compound	case	functional	remark	result
aniline adsorbed on bare Al(111)	coverage 0.91 per nm², intact	r2SCAN+rVV10	-	adsorbate-induced work-function shift, Δφ -0.87 eV
Al(CH3CH(CH2)CH3)Cp adsorbed on Al-terminated θ-CuAl2(001)	-	rev-vdW-DF2	a bond is so stretched that an adsorbate may be little more than its pieces	ΔΦ upon adsorption (1 adsorbate per 1.83 nm²) -0.12 eV; highest adsorbate normal-mode frequency (harmonic approximation) 3083 cm⁻¹